{"compound": "CuAuNiSn₂", "space_group": "No. 156", "method": "PET-OMat-S (machine-learned potential)", "frequency of the lowest Γ-point optical mode (negative values denote imaginary frequencies) [cm^-1]": 54.38}
{"compound": "In5NP2As2", "space_group": "R3m", "method": "PET-OMAD-S (machine-learned potential)", "frequency of the lowest Γ-point optical mode (negative values denote imaginary frequencies) [cm^-1]": 30.83}
{"compound": "Ba4N2BrI", "space_group": "R-3m", "method": "MACE-MPA-0 (machine-learned potential)", "frequency of the lowest Γ-point optical mode (negative values denote imaginary frequencies) [cm^-1]": 30.92}
{"compound": "Fe₄CoGa₂", "space_group": "No. 166", "method": "MACE-MPA-0 (machine-learned potential)", "frequency of the lowest Γ-point optical mode (negative values denote imaginary frequencies) [cm^-1]": 120.0}
{"compound": "BaPdO3", "space_group": "P63/mmc", "method": "PBEsol", "frequency of the lowest Γ-point optical mode (negative values denote imaginary frequencies) [cm^-1]": -60.34, "ε∞ (isotropic average)": 5.777, "zero-frequency electronic refractive index (directional average)": 2.403}
{"compound": "ZrSHCl", "space_group": "No. 160", "method": "rev-vdW-DF2", "frequency of the lowest Γ-point optical mode (negative values denote imaginary frequencies) [cm^-1]": 188.5}
{"compound": "UAsTe", "space_group": "P4/nmm", "system": "+4.5% biaxial strain in the (001) plane, other dimensions held", "method": "PBEsol", "frequency of the lowest Γ-point optical mode (negative values denote imaginary frequencies) [cm^-1]": 45.63}
{"compound": "Ti2CoAl5", "space_group": "C2/m", "method": "PET-OMat-S (machine-learned potential)", "frequency of the lowest Γ-point optical mode (negative values denote imaginary frequencies) [cm^-1]": -55.63}
{"compound": "Ba2AgIn2O6", "space_group": "C2/m", "method": "SevenNet-l3i5 (machine-learned potential)", "frequency of the lowest Γ-point optical mode (negative values denote imaginary frequencies) [cm^-1]": 29.48}
{"compound": "Ge₇C", "space_group": "No. 215", "method": "GFN1-xTB (tight binding)", "frequency of the lowest Γ-point optical mode (negative values denote imaginary frequencies) [cm^-1]": 70.13}
{"compound": "PtCuGaCd", "space_group": "F-43m", "method": "MACE-MPA-0 (machine-learned potential)", "frequency of the lowest Γ-point optical mode (negative values denote imaginary frequencies) [cm^-1]": 73.37}
{"compound": "TaCo4Au", "space_group": "F-43m", "method": "r²SCAN", "remark": "doubtful", "frequency of the lowest Γ-point optical mode (negative values denote imaginary frequencies) [cm^-1]": -268.4}
{"compound": "C₄Te₆", "space_group": "No. 14", "system": "P = 4 GPa", "method": "PET-OMAD-S+D3(BJ) (machine-learned potential)", "frequency of the lowest Γ-point optical mode (negative values denote imaginary frequencies) [cm^-1]": 36.96}
{"compound": "4H-Ge", "space_group": "P63/mmc", "system": "+4.5% shear strain between [0001] and [11-20]", "method": "optB88-vdW", "remark": "doubtful: differences from other cells or methods may come from unequal k-meshes, smearings or other settings", "frequency of the lowest Γ-point optical mode (negative values denote imaginary frequencies) [cm^-1]": 45.46}
{"compound": "RbLiSe", "space_group": "No. 129", "system": "+1.2% [100] uniaxial strain", "method": "rev-vdW-DF2", "frequency of the lowest Γ-point optical mode (negative values denote imaginary frequencies) [cm^-1]": 65.86}
{"compound": "LaRhP", "space_group": "P63/mmc", "method": "PET-OMAD-S (machine-learned potential)", "frequency of the lowest Γ-point optical mode (negative values denote imaginary frequencies) [cm^-1]": 50.31}
{"compound": "hexagonal K3Bi", "space_group": "P63/mmc", "system": "at 1 GPa", "method": "PET-OMAD-S+D3(BJ) (machine-learned potential)", "frequency of the lowest Γ-point optical mode (negative values denote imaginary frequencies) [cm^-1]": 29.43}
{"compound": "Pd₄Ag₂AlZn", "space_group": "No. 123", "method": "PBEsol", "frequency of the lowest Γ-point optical mode (negative values denote imaginary frequencies) [cm^-1]": 107.4}
{"compound": "BaMg₂Ni₃", "space_group": "No. 123", "method": "HSE06", "frequency of the lowest Γ-point optical mode (negative values denote imaginary frequencies) [cm^-1]": 46.37}
{"compound": "Y₂Se₃", "space_group": "No. 206", "method": "MACE-MPA-0 (machine-learned potential)", "frequency of the lowest Γ-point optical mode (negative values denote imaginary frequencies) [cm^-1]": 48.01}
{"compound": "HfTi₃C₂N₂", "space_group": "No. 47", "method": "GFN1-xTB (tight binding)", "frequency of the lowest Γ-point optical mode (negative values denote imaginary frequencies) [cm^-1]": 122.4}
{"compound": "HfSiSe", "space_group": "No. 129", "method": "PET-OMat-S (machine-learned potential)", "frequency of the lowest Γ-point optical mode (negative values denote imaginary frequencies) [cm^-1]": 88.45}
{"compound": "Co9B2Ge4", "space_group": "I-42m", "method": "SevenNet-0 (machine-learned potential)", "frequency of the lowest Γ-point optical mode (negative values denote imaginary frequencies) [cm^-1]": 80.83}
{"compound": "HfCrIr₆", "space_group": "No. 123", "method": "SevenNet-l3i5 (machine-learned potential)", "frequency of the lowest Γ-point optical mode (negative values denote imaginary frequencies) [cm^-1]": 85.50}